DFT results

AM05 run on Zr4C2SbS (P-6m2), neutral Zr vacancy (site 2 of 2), 32-atom cell, from the pure elements (remark: doubtful: it includes the strain energy of another functional's geometry) finished: formation energy = 4.54 eV
SG4 run on In3Te4 (R-3m), Ge substituting for In (site 1 of 2), 1 in 12 (remark: doubtful: it includes the strain energy of another functional's geometry) finished: substitution energy = 0.45 eV
PBEsol run on WIr2Co intermetallic (No. 38), W_Ir^{0} defect (site 3 of 3), 32-atom supercell, referenced to the pure elements finished: formation energy = 0.88 eV
r2SCAN run on In8Al intermetallic, (100) thin film, about 10 Å thick, with cadmium in place of the outermost indium finished: density of states within about 0.2 eV of the Fermi level = 0.388 states/eV per atom
LDA run on CsHO (No. 62), (100)-oriented surface, film 11.0 angstroms in thickness finished: ionization potential = 3.84 eV
r2SCAN+D3(BJ) run on Sr2AsI (No. 166), Bi_Sr defect, 1 out of 14 finished: net spin moment of the cell = 1 μB, largest spin moment on one atom = 0.165 μB
PBEsol+D3(BJ) run on LiAg3Cu2P2S8 (No. 5) (remark: doubtful: it includes the strain energy of another functional's geometry) finished: energy of mixing from Ag2CuPS4 and Li2CuPS4 in the Aem2 structure = -7.296 meV/atom
r2SCAN+rVV10 run on strontium zirconium lead oxide (Sr2ZrPbO6) (No. 14), La_Zr defect, 1 out of 4 finished: theoretical widest gap near the Fermi level = 2.615 eV, theoretical gap between filled and empty levels = 0.000 eV
LDA run on HfTaS2Te2 (No. 156) finished: density of states within about 0.4 eV of the Fermi level = 0.438 states/eV per atom
HSE06 run on Zr3Se4Te2, S_Te defect in a sheet, doped with 16.7% sulfur finished: electron affinity = 4.89 eV
r2SCAN+rVV10 run on In2S3 (Imm2), (110) surface, 11.2 Å film finished: electron affinity = 4.63 eV
HSE06 run on Zr3Fe2Au intermetallic (No. 123), (101)-oriented surface, film 8.9 angstroms in thickness (remark: doubtful: it includes the strain energy of another functional's geometry) finished: surface energy = 2.17 J/m2
r2SCAN+rVV10+SOC run on 4Hb-tantalum disulfide (No. 194), Au_Ta defect (site 1 of 2), 1 out of 12 (remark: doubtful: it includes the strain energy of another functional's geometry) finished: substitution energy = 4.81 eV
r2SCAN run on V3Ni intermetallic (No. 223), W_Ni defect, 1 out of 8 finished: lattice constant a = 4.669 Å, mean distance from the doped site to its 12 nearest neighbours = 2.650 Å, change in volume per atom = 1.825 %
SOGGA run on Pt3Ni4 intermetallic (No. 166), Ir_Pt defect (next to 3 Ni and 9 Pt), doped with 16.7% iridium finished: density of states within about 0.4 eV of the Fermi level = 1.534 states/eV per atom, spin polarisation near the Fermi level = -41.55 %, net spin moment of the cell = 5.582 μB, largest spin moment on one atom = 0.707 μB
r2SCAN run on Ru4NiAl5 intermetallic (No. 123) finished: density of states within about 0.2 eV of the Fermi level = 0.606 states/eV per atom